Calculated properties

DFT (r2SCAN) gives an O atom (bonded to 3 Ga; 3.31 Å from the defect) at an O vacancy (charge +2; the missing O was bonded to 2 Ga and 1 Zn; nearest metals Ga at 2.1 Å, Zn at 2.1 Å, Ga at 2.5 Å, Zn at 2.8 Å and Ga at 3.1 Å) in a-GaZnO (Ga:Zn = 2:1) (remark: such values missed their lab check; a learned potential made the glass; includes a lasting rearrangement of the glass) a quadrupole coupling C_Q of ¹⁷O of 4.63 MHz and a field-gradient asymmetry η of 0.30.

LAK on r2SCAN geometries predicts that an O atom (of a hydroxyl; neighbours Zn at 2.05 Å (which has 4 O), Zn at 2.12 Å (4 O), In at 2.25 Å (6 O); H at 0.971 Å; 0.97 Å from the defect) at interstitial H (charge +1; as a hydroxyl; nearest metals Zn at 2.4 Å, Zn at 2.5 Å, In at 2.7 Å, In at 2.7 Å and Zn at 3.0 Å) in a-InZnO (In:Zn = 1:2) (remark: such values missed their lab check; a learned potential made the glass) has a quadrupole coupling C_Q of ¹⁷O of -6.13 MHz and a field-gradient asymmetry η of 0.22.

r2SCAN with semicore states gives an O atom (bonded to 2 Ga at 1.79 Å) in a-InGaO (In:Ga = 1:5) (defect-free, quenched sample 3) (remark: such values missed their lab check; a learned potential made the glass) a quadrupole coupling C_Q of ¹⁷O of 5.45 MHz.

DFT (r2SCAN) predicts that an O atom (bonded to 1 In, 2 Ga and 1 Zn; to 1 In, 1 Ga and 1 Zn without the defect; 2.41 Å from the defect) at interstitial H (charge -1; as H on metal; nearest metals Zn at 1.7 Å, Zn at 1.7 Å, Ga at 2.6 Å, Ga at 3.1 Å and In at 3.3 Å) in amorphous 1:4:1 indium-gallium-zinc oxide (remark: such values missed their lab check; a learned potential made the glass; usually not the lowest form at this charge) has a quadrupole coupling C_Q of ¹⁷O of 4.75 MHz and a field-gradient asymmetry η of 0.71.

HSE06 on r2SCAN geometries predicts that an O atom (bonded to 2 Ga and 1 Zn; 3.67 Å from the defect) at an O vacancy with one H 3.9 Å away (charge -1; as H on metal; the missing O was bonded to 1 In, 2 Ga and 1 Zn; the metals nearest to the vacant site are Ga at 1.8 Å, In at 2.0 Å, In at 2.2 Å, Zn at 2.5 Å and In at 3.2 Å) in amorphous In-Ga-Zn oxide (In:Ga:Zn = 1:2:1) (remark: such values missed their lab check; a learned potential made the glass; the structure isn't a minimum in HSE06; metals trap two of the electrons, and in HSE06 such forms are almost never as stable as charge +1) has a quadrupole coupling C_Q of ¹⁷O of 4.76 MHz.

DFT (r2SCAN) gives an O atom (bonded to 3 Ga; 3.71 Å from the defect) at interstitial H (charge -1; as a hydroxyl; nearest metals Zn at 2.2 Å, Ga at 2.6 Å, Ga at 2.7 Å, Ga at 2.8 Å and Ga at 2.9 Å) in amorphous Ga-Zn oxide (Ga:Zn = 5:1) (remark: such values missed their lab check; a learned potential made the glass; metals trap two of the electrons; includes a lasting rearrangement of the glass) a quadrupole coupling C_Q of ¹⁷O of 4.11 MHz and a field-gradient asymmetry η of 0.75.

HSE06 on r2SCAN geometries gives an O atom (bonded to 1 In, 2 Ga and 1 Zn; 2.49 Å from the defect) at an O vacancy with one H 2.3 Å away (charge -1; as H on metal; the missing O was bonded to 3 In and 1 Ga; the metals nearest to the vacant site are Ga at 1.8 Å, In at 2.1 Å, In at 2.3 Å, In at 2.7 Å and Zn at 3.0 Å) in amorphous 3:1:2 indium-gallium-zinc oxide (remark: such values missed their lab check; a learned potential made the glass; the structure isn't a minimum in HSE06; it may ionize in a larger cell; metals trap two of the electrons, and in HSE06 such forms are almost never as stable as charge +1) a quadrupole coupling C_Q of ¹⁷O of -4.01 MHz.

LAK on r2SCAN geometries gives an O atom (bonded to 1 In and 3 Zn; 3.43 Å from the defect) at an O vacancy (charge 0; the missing O was bonded to 1 In and 2 Zn; nearest metals In at 1.2 Å, Zn at 1.8 Å, Zn at 1.8 Å, In at 3.4 Å and Zn at 3.5 Å) in a-InZnO (In:Zn = 1:1) (remark: such values missed their lab check; a learned potential made the glass) a quadrupole coupling C_Q of ¹⁷O of -1.98 MHz.